Computed values

crystal, space group, system, method, Bader charge of the Be atom (defect charge 0) [e], Bader charge of the Be atom (defect charge -1) [e]
InAlP2, P-4m2, Be-for-Al substitution (Be(Al)), r2SCAN, 1.61, 1.62